Computed values

MgPt2Al, thin (001)-oriented layer, ca. 10 Å thick, in the ordered crystal's own setting, outermost Mg sites occupied by Zn
functional: PBEsol
mean nearest-neighbor separation: 2.548 Å
vertical distance between the top and bottom atoms: 8.171 Å
nearest-neighbor distance between a substituted site and the rest of the film: 2.589 Å